{"formula": "Ni substituting for one Si atom at a depth of 0.6 Å in Co/Si-terminated CoSi(100)", "xc": "rev-vdW-DF2", "height of Ni above the clean surface's top atoms [Å]": -0.74, "displacement of Ni from the lattice site [Å]": 0.10, "distance from Ni to the nearest Co [Å]": 2.36, "distance from Ni to the nearest Si [Å]": 2.54, "Bader charge of Ni [e]": -0.06, "largest displacement of a host atom [Å]": 0.12}
{"formula": "Ni in place of one Cu atom in the top plane of the Cu(110) surface", "xc": "rev-vdW-DF2", "height of Ni above the clean surface's top atoms [Å]": -0.07, "displacement of Ni from the lattice site [Å]": 0.07, "distance from Ni to the nearest Cu [Å]": 2.40, "Bader charge of Ni [e]": -0.08, "largest displacement of a host atom [Å]": 0.03}